{"compound": "InGaZnO4", "space_group": "P2/m", "system": "Al on Zn's site next to a vacancy of Zn, Ga and Zn ordered in rows, charge -1, atom: Al with 5 O at 1.81 to 1.97 Å, part of the defect", "method": "HSE06 ΔSCF on r2SCAN geometries", "remark": "such values missed their lab check, which had only other elements", "ΔEB(Al 2p) relative to Al_Ga (q = 0) [eV]": -0.20}
{"compound": "amorphous SiO2 surface bearing 4.1 OH groups per nm²", "system": "reaction O-H* + WF6 → O-WF5* + HF, supercell area 1.45 nm², p_gas = 10 Pa", "method": "transition-state theory on rev-vdW-DF2//r2SCAN+rVV10", "remark": "this method missed its lab check on sticking probabilities; one patch of a glass that a learned potential made; the slab has a lower form", "Arrhenius parameter Ea for the rate constant from the adsorbed state at 250 °C [eV]": 0.54, "log10 k_fwd (k_fwd in s⁻¹, adsorbed reactant) at 250 °C": 5.3, "log10(k_−1/s⁻¹) for the reverse step at 250 °C": 12.2, "log10 of the reaction probability per surface collision at 250 °C": -7.2}
{"compound": "amorphous HfO2 surface bearing 6.7 OH groups per nm²", "system": "reaction O-H* + HfCpCl3 → O-HfCl3* + CpH (HfCpCl3 = trichloro(cyclopentadienyl)hafnium) at a full inhibitor layer of (dimethylamino)trimethylsilane (bound by SiMe3(NMe2) + H* → SiC3H9* + C2H7N; 2.5 per nm²), less one molecule per cell,, supercell area 1.19 nm², p_gas = 10 Pa", "method": "transition-state theory on r2SCAN+rVV10", "remark": "not checked against measurements; one patch of a glass that a learned potential made; with estimated vibrations", "log₁₀ of the net reaction rate per surface site (s⁻¹) at 150 °C, side reactions ignored": -1.8, "log₁₀ of the net reaction rate per surface site (s⁻¹) at 250 °C, side reactions ignored": -1.9, "log₁₀ of the net reaction rate per surface site (s⁻¹) at 350 °C, side reactions ignored": -2.0}